First-principles data

Within DFT (r2SCAN), GaHf3MnSb2Zr2 [Amm2, no. 38] (no spin) is found to have a unit cell dimension a of 3.772 Å, a cell parameter along the b axis of 13.09 Å, a c lattice constant of 7.617 Å, a D_calc of 9.594 g/cm3 and an average nearest-neighbour interatomic distance of 2.743 Å.

Within HSE06+D3, Ga3Se2S [P3m1] (at 2 GPa) is found to have a unit cell dimension a of 3.662 Å, a c lattice constant of 23.14 Å, a D_calc of 4.934 g/cm3, an average nearest-neighbour interatomic distance of 2.397 Å, a smallest first-neighbour distance of sulfur of 2.344 Å and a maximum distance from S to its first-shell neighbors of 2.345 Å.

CoGe2Ni7Si2 [Pm, no. 6] (at 10 GPa) was studied in DFT (r2SCAN), where its unit cell dimension a equals 4.929 Å, its cell parameter along the b axis equals 3.670 Å, its c lattice constant equals 7.024 Å, its D_calc equals 8.772 g/cm3, its average nearest-neighbour interatomic distance equals 2.294 Å and its smallest first-neighbour distance of germanium equals 2.307 Å.

intermetallic WNi2 [Cmcm, no. 63] (+1% biaxial strain in the (001) plane) was studied in DFT (r2SCAN), where its unit cell dimension a equals 2.630 Å, its cell parameter along the b axis equals 13.56 Å, its c lattice constant equals 4.144 Å, its D_calc equals 13.54 g/cm3, its average nearest-neighbour interatomic distance equals 2.522 Å and its smallest first-neighbour distance of tungsten equals 2.525 Å.

titanium niobium cobalt germanide (Ti2NbCo4Ge4) [Immm, no. 71] (-0.75% biaxial strain in the (010) plane) was studied in DFT (r2SCAN), where its unit cell dimension a equals 3.662 Å, its cell parameter along the b axis equals 6.539 Å, its c lattice constant equals 12.31 Å, its D_calc equals 8.053 g/cm3, its average nearest-neighbour interatomic distance equals 2.390 Å and its smallest first-neighbour distance of titanium equals 2.654 Å.

Within DFT-PBEsol, indium monoselenide [Pnnm, no. 58] is found to have a unit cell dimension a of 4.459 Å, a cell parameter along the b axis of 11.03 Å, a c lattice constant of 4.122 Å, a D_calc of 6.349 g/cm3 and an average nearest-neighbour interatomic distance of 2.641 Å. In the lab, InSe (rhombohedral, R3m) shows a density of 5.59 g/cm³.

Pb4SnSe2Te3 [Imm2] (+1.5% biaxial strain in the (010) plane) was studied in hybrid DFT (HSE06), where its unit cell dimension a equals 4.542 Å, its cell parameter along the b axis equals 6.366 Å, its c lattice constant equals 22.79 Å, its D_calc equals 7.502 g/cm3, its average nearest-neighbour interatomic distance equals 3.078 Å and its smallest first-neighbour distance of tin equals 3.091 Å.

intermetallic Co2Pt2Ni3Al7 [P4/mmm, no. 123] (+2% biaxial strain in the (001) plane) was studied in DFT-PBEsol, where its unit cell dimension a equals 2.908 Å, its c lattice constant equals 20.54 Å, its D_calc equals 8.343 g/cm3, its average nearest-neighbour interatomic distance equals 2.500 Å, its smallest first-neighbour distance of cobalt equals 2.457 Å and its maximum distance from Co to its first-shell neighbors equals 2.487 Å.

Within DFT (r2SCAN), Ge10Sn3SiC2 [Cm] is found to have a unit cell dimension a of 13.61 Å, a cell parameter along the b axis of 7.834 Å, a c lattice constant of 7.883 Å, a D_calc of 5.471 g/cm3, an average nearest-neighbour interatomic distance of 2.259 Å and an angle between the a and c axes of the conventional cell of 125.0 degrees.

Within hybrid DFT (HSE06), cesium rubidium cadmium fluoride (CsRb2CdF5) [Immm, no. 71] is found to have a unit cell dimension a of 4.439 Å, a cell parameter along the b axis of 6.618 Å, a c lattice constant of 13.19 Å, a D_calc of 4.383 g/cm3, an average nearest-neighbour interatomic distance of 2.474 Å and a smallest first-neighbour distance of rubidium of 2.760 Å.

Within r²SCAN+D3(BJ), tungsten vanadium tin sulfide (W2VSnS8) [Imm2, no. 44] is found to have a unit cell dimension a of 3.266 Å, a cell parameter along the b axis of 24.45 Å, a c lattice constant of 5.697 Å, a D_calc of 5.794 g/cm3, an average nearest-neighbour interatomic distance of 2.418 Å and a smallest first-neighbour distance of sulfur of 2.379 Å.

Pd6SbTe2 [I4mm] (+0.5% biaxial strain in the (001) plane) was studied in DFT (r2SCAN), where its unit cell dimension a equals 4.145 Å, its c lattice constant equals 20.17 Å, its D_calc equals 9.730 g/cm3, its average nearest-neighbour interatomic distance equals 2.699 Å, its smallest first-neighbour distance of antimony equals 2.795 Å and its maximum distance from Sb to its first-shell neighbors equals 2.931 Å.

Within DFT (r2SCAN), Nb5Ir7 [Pmm2] (+2.4% uniaxial strain along [010]) is found to have a unit cell dimension a of 2.807 Å, a cell parameter along the b axis of 14.04 Å, a c lattice constant of 4.802 Å, a D_calc of 15.88 g/cm3, an average nearest-neighbour interatomic distance of 2.744 Å and a smallest first-neighbour distance of iridium of 2.726 Å.

Within DFT (r2SCAN), cesium monouranate [I4/mmm, no. 139] (+0.75% biaxial strain in the (001) plane) is found to have a unit cell dimension a of 4.436 Å, a c lattice constant of 14.89 Å, a D_calc of 6.436 g/cm3, an average nearest-neighbour interatomic distance of 2.358 Å, a smallest first-neighbour distance of cesium of 3.160 Å and a maximum distance from Cs to its first-shell neighbors of 3.226 Å. Experimentally, unstrained Cs2UO4 (I4/mmm) has a = 4.4, c = 14.831 Å (ceramic, 298 K, hot-pressed sample, powder XRD). Experimentally, unstrained Cs2UO4 (tetragonal, I4/mmm) has a density of 6.6 g/cm³ (298 K).

Within DFT (r2SCAN), intermetallic Ba2IrCuAl4 [Amm2, no. 38] is found to have a unit cell dimension a of 7.300 Å, a cell parameter along the b axis of 4.234 Å, a c lattice constant of 12.35 Å, a D_calc of 5.554 g/cm3 and an average nearest-neighbour interatomic distance of 2.704 Å.

strontium palladium bismuth oxide (SrPdBi2O6) [R3, no. 146] was studied in DFT (r2SCAN), where its unit cell dimension a equals 5.921 Å, its c lattice constant equals 14.83 Å, its D_calc equals 7.834 g/cm3 and its average nearest-neighbour interatomic distance equals 2.128 Å.